Computed values

triclinic CuCrF6 (space group P-1, No. 2) | r2SCAN+U | maximum local moment m_max: 1.65 μ_B | volume magnetization μ0M: 0.37 T
Ti2IrSi (space group Fm-3m) | r²SCAN | maximum local moment m_max: 0.71 μ_B | volume magnetization μ0M: 0.42 T | modulus of the electron spin polarization P(EF): 34 % | energy of the lowest non-ferromagnetic order relative to the ferromagnetic state: 11 meV per magnetic atom
cubic Cs2Mn2O5 (space group I2_13, No. 199) | r2SCAN+U | maximum local moment m_max: 2.46 μ_B | volume magnetization μ0M: 0.38 T | modulus of the electron spin polarization P(EF): 100 % | energy of the lowest non-ferromagnetic order relative to the ferromagnetic state: 66 meV per magnetic atom
monoclinic SrCaFe2O5 (space group Cm, No. 8) | r2SCAN+U | maximum local moment m_max: 3.88 μ_B | volume magnetization μ0M: 0.00 T | energy of the lowest non-ferromagnetic order relative to the ferromagnetic state: -239 meV per magnetic atom
double perovskite Nd2CoMnO6 | r2SCAN+U (remark: 4f moments left out) | maximum local moment m_max: 2.76 μ_B | volume magnetization μ0M: 0.60 T | energy of the lowest non-ferromagnetic order relative to the ferromagnetic state: 22 meV per magnetic atom
orthorhombic perovskite NaMnF3 | r²SCAN | maximum local moment m_max: 4.21 μ_B | volume magnetization μ0M: 0.00 T | energy of the lowest non-ferromagnetic order relative to the ferromagnetic state: -37 meV per magnetic atom
trigonal MgFe(OH)4 (space group P-3m1, No. 164) | r2SCAN+rVV10 | maximum local moment m_max: 3.44 μ_B | volume magnetization μ0M: 0.00 T
tetragonal MnF (space group I4/mmm, No. 139) | r2SCAN+U | maximum local moment m_max: 4.32 μ_B | volume magnetization μ0M: 0.00 T | energy of the lowest non-ferromagnetic order relative to the ferromagnetic state: -137 meV per magnetic atom